Calculated properties

compound  space group  system  method  remark  result
monoclinic MgHf₅N₆(010)  C2/m, monoclinic  14.2 Å slab  BEEF-vdW  doubtful: it includes the strain energy of another functional's geometry  surface energy per unit area 3.1 J/m²
rhombohedral InF₃  R3̄c, rhombohedral  point defect Pb_{In}, doped at 1 in 8, biaxially strained by -1.5% in the (0001) plane  PBEsol  -  a 5.265 Å; c-axis lattice parameter 14.91 Å; ⟨d⟩ from the doped site to its 6 NNs 2.223 Å; volumetric strain based on volume per atom 1.567 %
tetragonal Sc₅ZrIn₄  P4/mmm, tetragonal  -  MS1  -  DOS near EF (about ±0.2 eV) 0.759 states/eV per atom
rhombohedral Mg₂ScWO₆  R3, rhombohedral  -  r2SCAN-L  -  DOS near EF (about ±0.4 eV) 0.566 states/eV per atom
wolframite-type MgMoO₄(001)  -  4.9 Å slab  PBEsol  -  IP 7.7 eV
Al21Si2P10As9  P1  close pair  HSE06  -  calculated maximum gap around the Fermi energy 1.371 eV; calculated highest occupied to lowest unoccupied eigenvalue gap 1.371 eV
orthorhombic Nb₂FePtSn₂  Fdd2, orthorhombic  point defect Tl_{Sn}, 1 of 8 replaced  PBEsol  doubtful  M_tot per cell 0.908 μ_B
tetragonal Ca₂MgPt₄Al₃  P4̄m2, tetragonal  point defect In_{Mg}, 1 of 4 replaced  r2SCAN  -  substitutional energy 0.4 eV
CaCo3B2  P6/mmm  La substituting for Ca, 1 in 6  TM  -  DOS near EF (about ±0.4 eV) 0.447 states/eV per atom
orthorhombic CsRbPdSe₂(010)  Imm2, orthorhombic  7.6 Å slab  HSE12  -  IP 4.5 eV
rhombohedral PtPd₂Te₃Se₃  R3, rhombohedral  -  LDA  -  DOS near EF (about ±0.2 eV) 0.445 states/eV per atom
tetragonal TaNb₂Rh₃  P4/mmm, tetragonal  point defect W_{Ta}, 1 of 4 replaced  OFR2  -  DOS near EF (about ±0.4 eV) 0.796 states/eV per atom
tetragonal AgZn₂TlS₄  I4̄2m, tetragonal  -  PBEsol  -  average volume per atom 22 Å^3/atom
SrWO4  C2/c  Ti substituting for W, 1 in 4  HSE06  doubtful: two programs disagree under PBEsol  substitutional energy 2.9 eV
PtNi2Cu3Al6  Fmm2  Pb substituting for Al (next to 6 Al, 2 Cu, 4 Ni and 2 Pt), 1 in 12  BEEF-vdW  -  DOS near EF (about ±0.4 eV) 0.256 states/eV per atom
AuCuNi3Sn2  P1  neutral Cu vacancy, 35-atom cell, from the pure elements  r2SCAN+SOC  doubtful: it includes the strain energy of another functional's geometry  E_f 0.8 eV
tetragonal Rh₂AgGa₂(100)  P4/mbm, tetragonal  14.2 Å slab  HSE06  doubtful: it includes the strain energy of another functional's geometry  surface energy per unit area 1.7 J/m²
orthorhombic IrNi₃Ge₂  Pmc2₁, orthorhombic  neutral point defect v_{Ge} (next to 4 Ir and 5 Ni), vs. pure elements, 24 atoms/cell  PBEsol  -  E_f 2.5 eV
tetragonal Hg₇STe₆  I4̄m2, tetragonal  neutral point defect Hg_{Te} (site 3 of 3), 28-atom supercell  PBEsol  doubtful: the moment doesn't fit the electron count, so bands are partly filled on this k-mesh  M_tot per cell 0.760 μ_B; largest on-site spin moment 0.049 μ_B
rhombohedral CsYbS₂(112̄0)  R3̄m, rhombohedral  4.0 Å slab  HSE06  4f levels left out  calculated VBM–CBM gap 3.9 eV
orthorhombic MgCd₂HgTe₄  Amm2, orthorhombic  neutral point defect v_{Te} (next to 2 Cd and 2 Hg), vs. pure elements, 32 atoms/cell  PBEsol  -  E_f 1.8 eV
monoclinic Pd₂AsTe(010)  P2₁/c, monoclinic  12.9 Å slab  HSE06  -  DOS near EF (about ±0.2 eV) 0.353 states/eV per atom
tetragonal Ta₄AlSi  P4/mcc, tetragonal  -  r2SCAN-L  -  DOS near EF (about ±0.4 eV) 0.582 states/eV per atom
alpha-TiO  C2/m  -  vdW-DF  doubtful: the average over energy may be far from the value at the Fermi level itself, and can even change the other way  DOS near EF (about ±0.4 eV) 0.441 states/eV per atom
MgCd3STe3  P3m1  -  PBEsol  -  θD from elastic constants 174.5 K
tetragonal La₃ZnIn₂(110)  P4/mmm, tetragonal  8.0 Å slab  HSE03+SOC  -  DOS near EF (about ±0.2 eV) 1.057 states/eV per atom
monoclinic ordered Sn₀.₆Ge₀.₄Se₂  C2/m, monoclinic  -  r2SCAN  doubtful: it includes the strain energy of another functional's geometry  E_f -0.3 eV per atom
A15 V₃Co  -  point defect Al_{V}, 1 of 24 replaced  PBEsol  -  substitutional energy -0.1 eV
gray As  -  point defect Sn_{As}, 1 of 54 replaced  PBEsol+D3  doubtful: it includes the strain energy of another functional's geometry  substitutional energy -0.3 eV
tetragonal MgAuCu₂(100)  I4/mmm, tetragonal  7.7 Å slab  r2SCAN  doubtful  DOS near EF (about ±0.2 eV) 0.304 states/eV per atom
B2 VRu  -  point defect Ge_{V}, 1 of 16 replaced  r2SCAN  doubtful  a 2.995 Å; ⟨d⟩ from the doped site to its 8 NNs 2.564 Å; volumetric strain based on volume per atom 0.862 %
monoclinic SrZnSn₂(010)  P2₁/m, monoclinic  6.8 Å slab  r2SCAN  doubtful: the reference from which the result counts may be unsound  surface energy per unit area 0.7 J/m²